We ran HSE06 on r²SCAN+rVV10 geometries on a free-standing ZrO2 slab (parent phase: monoclinic P21/c, orientation: (-101), cation layers: 8) (at -3% biaxial strain, bare) (remark: not checked against measurements) and found that its E_surf (mean of both faces, relative to the equally strained crystal) is 1.29 J/m2, its ΔE vs. unstrained bulk m-phase (P21/c) is 385.4 meV per cation, its E_rel of the parent bulk at equal strain (ref. unstrained bulk m-phase, P21/c) is 50.1 meV per cation and its unsigned vacuum potential jump ΔV_vac between opposite faces is 0.00 eV.
We ran HSE06 on r²SCAN+rVV10 geometries on a free-standing Hf0.5Zr0.5O2 slab (parent phase: monoclinic P21/c, orientation: (001), cation layers: 6) (Hf and Zr in alternate planes, at -3% biaxial strain, bare) (remark: not checked against measurements) and found that its E_surf (mean of both faces, relative to the equally strained crystal) is 1.39 J/m2, its ΔE vs. unstrained bulk m-phase (P21/c) is 441.7 meV per cation, its E_rel of the parent bulk at equal strain (ref. unstrained bulk m-phase, P21/c) is 79.2 meV per cation and its unsigned vacuum potential jump ΔV_vac between opposite faces is 0.10 eV.